With r2SCAN+rVV10//rev-vdW-DF2, we obtain for the reaction Ru(Me-amd)2(CO)2* → Ru(Me-amd)2(CO)* + CO* on Ru(10-15) precovered with 1.8 Me-amd per nm² (1.69 nm² cell, Me-amd: N,N'-dimethylacetamidinate) (remark: the same calculation in rev-vdW-DF2 missed its lab check on clean surfaces' barriers; it binds differently on the clean surface) an ETS(covered) − ETS(clean), both relative to the gas phase of 1.69 eV.